First-principles data

| compound | symmetry | system | functional | remark | result | experiment |
|---|---|---|---|---|---|---|
| IrNi6Cu3Ag2 | Immm | - | r²SCAN | doubtful | atomic volume 12.2 A^3/atom | - |
| Ti2NbCo4Ge4 | Immm | - | MACE-MPA-0 (machine-learned potential) | - | bulk modulus K 184 GPa | - |
| Cs2TcBr4I2 | I4/mmm | neutral Tc vacancy, 36-atom cell | HSE | doubtful: the run may have ended in a false, metastable or unconverged electronic or spin state | electronic density of states near the Fermi level (within about 0.4 eV) 0.425 states/eV per atom | - |
| CaAu2GaGe (1 0 0) | P4/nmm | slab thickness = 4.3 Å | HSE | doubtful: it includes the strain energy of another functional's geometry | surface energy 0.75 J/m^2 | - |
| Bi2S2Se | R-3m | two-dimensional structure, 2-layer | rVV10 | - | calculated band gap Eg 0.66 eV | - |
| LaIr2GaGe | P4/nmm | (100) surface, 12.6 Å film | HISS | doubtful: it includes the strain energy of another functional's geometry | surface energy 1.49 J/m^2 | - |
| monoclinic Ga2Se3 | - | Cl_{Se} (site 2 of 3), on 1 of 30 sublattice sites | GGA-PBEsol | - | calculated largest gap near EF 0.999 eV; calculated energy of the lowest unoccupied state relative to the highest occupied state 0.000 eV | undoped Ga2Se3 (β, Cc): band gap = 1.96 eV (300 K, indirect, electroabsorption) |
| ordered Sn0.2Ge0.6Si0.2 | Cm | In_{Ge} (site 1 of 6), on 1 of 18 sublattice sites | r²SCAN | - | substitution energy 0.53 eV | - |
| Ca2Sc2AlSe6 | C2/m | - | DFT-LDA | - | electronic density of states near the Fermi level (within about 0.4 eV) 0.330 states/eV per atom; enthalpy of mixing ΔH_mix from the C2/m end members Ca2Sc3Se6 and Ca2Al3Se6 10.27 meV per atom | - |
| Zr7C2N5 | P-1 | P_{N} (site 1 of 3), on 1 of 10 sublattice sites | r²SCAN | - | unit-cell edge length a 3.308 Å; unit cell dimension b 5.732 Å; unit cell dimension c 9.926 Å; mean distance between the dopant and its 6 nearest neighbours 2.477 Å; relative change in mean atomic volume 3.659 % | - |
| In4SbTe3 | I4/mmm | - | r²SCAN | - | electronic density of states near the Fermi level (within about 0.4 eV) 0.338 states/eV per atom | - |
| Hf5Fe2Au | I4/mcm | neutral Fe_{Au}, simulation box of 32 atoms | r2SCAN+rVV10 | - | electronic density of states near the Fermi level (within about 0.4 eV) 0.881 states/eV per atom | - |
| Nb4SiC2 | Cmcm | In substituting for Si, 1 in 6 | MACE-MPA-0 (machine-learned potential) | - | substitution energy 1.81 eV | - |
| TiNb2WC2 | Pm | neutral Ti interstitial, 24-atom cell | BEEF-vdW | - | electronic density of states near the Fermi level (within about 0.4 eV) 0.502 states/eV per atom | - |
| ScCo2BSi (1 0 0) | I4mm | slab thickness = 7.2 Å | rev-vdW-DF2 | - | electronic density of states near the Fermi level (within about 0.2 eV) 0.652 states/eV per atom | - |
| AuAg4Al | Cmmm | - | mBEEF | doubtful: it includes the strain energy of another functional's geometry | ΔHf -0.15 eV atom⁻¹ | - |
| Al6PAs3Sb2 | P3m1 | neutral Sb vacancy (site 1 of 2), 48-atom cell | HSE | doubtful | total magnetic moment per cell 0.500 μ_B; highest spin magnetic moment among all atomic sites 0.042 μ_B | - |
| GaAl3N3As | P3m1 | neutral N vacancy (next to 1 Al and 3 Ga), 32-atom cell, from the pure elements | r2SCAN+SOC | - | E_form 3.72 eV | - |
| Y3PdIn2Al3 | P31m | - | vdW-DF3-opt2 | - | electronic density of states near the Fermi level (within about 0.4 eV) 0.347 states/eV per atom | - |
| Li3Ag8 | C2/m | - | r²SCAN | - | electronic density of states near the Fermi level (within about 0.4 eV) 0.266 states/eV per atom | - |
| PdNi2S4 | I4_1/amd | Co_{Ni}, on 1 of 8 sublattice sites | AM05 | - | electronic density of states near the Fermi level (within about 0.4 eV) 0.509 states/eV per atom | - |
| GaAl2As3 | Cmc21 | (100) surface, 12.0 Å film | HLE17 | - | calculated minimum direct band gap 2.156 eV | - |
| InAl5 | P4/mmm | Si_{Al} (site 1 of 3), on 1 of 20 sublattice sites | r²SCAN | doubtful | substitution energy 0.45 eV | - |
| Ag2CdSnTe3Se | Cm | - | mBJ | - | hole conductivity effective mass (directional harmonic mean) 0.249 m0; median optical transition energy E_med 3.996 eV | - |
| Ti3Ru | Immm | - | HSE | - | electronic density of states near the Fermi level (within about 0.2 eV) 0.761 states/eV per atom; mean carrier speed at the Fermi energy 3.208 10⁵ m/s | - |
| Ti2V3Si4 (0 1 0) | P2_1/c | slab thickness = 12.8 Å | DFT-LDA | - | electronic density of states near the Fermi level (within about 0.2 eV) 0.680 states/eV per atom | - |
| AgCrO3F | C2/m | two-dimensional structure, 1 ML | HSE06+D3 | - | E_vac − E_CBM 4.98 eV | - |
| Ba2CrO3F | P4/nmm | - | GGA-PBEsol | doubtful | electron effective mass 0.53 m0 | - |
| Fe2CrMn | Immm | - | PET-OMat-S (machine-learned potential) | - | bulk modulus K 152 GPa | - |
| Ca2ScO3 | - | (001) surface slab, ~10 Å thick ({110} of the parent cubic lattice), outermost Ca replaced by Sr | r²SCAN | - | electronic density of states near the Fermi level (within about 0.2 eV) 0.230 states/eV per atom | - |
| cubic perovskite BaFeO3 | - | Ga_{Fe}, on 1 of 7 sublattice sites | r2SCAN+rVV10 | doubtful: it includes the strain energy of another functional's geometry | substitution energy -0.54 eV | - |
| Ta2VFe | P4/mmm | Pt_{Fe}, on 1 of 8 sublattice sites | GGA-PBEsol | doubtful | total magnetic moment per cell 1.935 μ_B | - |